Computed values

gaseous Si(NH2)(OMe), name: amido(methoxo)silicon by G0W0@ωB97X-D3(BJ)//ωB97X-D3(BJ) (remark: not checked against measurements) => binding energy of occupied level 9 (counted from the highest, with levels of like energy grouped) 22.6 eV, binding energy of occupied level 10 (counted from the highest, with levels of like energy grouped) 26.9 eV, binding energy of occupied level 11 (counted from the highest, with levels of like energy grouped) 31.1 eV